When an H atom (neighbours Ga at 1.63 Å (which has 3 O), In at 2.13 Å (5 O); nearest O at 2.70 and 2.80 Å) at an O vacancy holding one H (charge +1; as H on metal; the missing O was bonded to 2 In, 1 Ga and 1 Zn; nearest metals Ga at 1.7 Å, In at 2.4 Å, Zn at 2.6 Å, In at 2.8 Å and Zn at 3.2 Å) in amorphous InGaZnO4 is calculated with LAK on r2SCAN geometries (remark: such values missed their lab check, which had only other elements; a learned potential made the glass), the C_Q (e²qQ/h) of ²H is 0.074 MHz and the electric field gradient asymmetry parameter is 0.11.